According to PBEsol on r2SCAN+rVV10 geometries, a free-standing (01-12) film of 14 cation layers cut from α (corundum, R-3c) Al2O3 (indexed on a 4.8 × 4.8 × 13.0 Å cell, bare) (remark: not checked against measurements) has a γ_surf (mean of both faces) of 1.8 J/m², an energy relative to the bulk α (corundum, R-3c) phase of 198.7 meV per cation and an absolute value of the vacuum-level discontinuity across the film of 0.00 eV.
At the one-shot HSE06 on r2SCAN+rVV10 orbitals and geometries level, a Pca2_1 Hf0.5Zr0.5O2 (010) slab in vacuum (6 cation layers) (spontaneous polarization along c, Hf/Zr/Hf/Zr plane sequence, top and bottom surfaces each with 4 H2O added per 27 Å²) (remark: the same calculation in r2SCAN+rVV10 missed its lab check) shows a γ_surf (mean of both faces, relative to the crystal and free H2O at 0 K) of -0.6 J/m² and a ΔE_ads per H2O vs. the bare slab (exothermic if negative) of -1.013 eV.